DFT results

crystal	case	theory	remark	result
gaseous MoH2Cl4	name: tetrachlorodihydridomolybdenum	ωB97M-V//ωB97X-D3(BJ)	-	Mo 4d weight in the excess-electron MO of the rearranged anion 70 %; Cl 3p weight in the excess-electron MO of the rearranged anion 22 %; H 1s weight in the excess-electron MO of the rearranged anion 6 %; r.m.s. radius of the captured electron's orbital in the anion after structural rearrangement 1.6 angstrom
gaseous Mo(Me-amd)2	name: bis(N,N'-dimethylacetamidinato)molybdenum	ωB97M-V//ωB97X-D3(BJ)	the ion is at best metastable	Mo 4d weight in the excess-electron MO of the rearranged anion 53 %; N 2p weight in the excess-electron MO of the rearranged anion 21 %; C 2p weight in the excess-electron MO of the rearranged anion 12 %; Mo 5s weight in the excess-electron MO of the rearranged anion 7 %; H 1s weight in the excess-electron MO of the rearranged anion 4 %; r.m.s. radius of the captured electron's orbital in the anion after structural rearrangement 1.9 angstrom